Ir4CuPd [P4/mmm, #123]
functional: vdW-DF
calculated bandgap energy: 0.00 eV